Simulation summary

## Sc2Al (P63/mmc)
LAK results
net magnetization: 0.2 μB/atom